First-principles data

r2SCAN+rVV10 gives the reaction SiH3Cl(g) → SiH3* + Cl* (dissociative adsorption) at two neighbouring top atoms (bare Si and bare Si) on otherwise H-passivated Si(111) surface (in-plane supercell area 1.15 nm²) a d_Si-Si (new bond, final state) of 2.35 angstrom and a d(Cl-Si) of the new bond, product of 2.09 angstrom.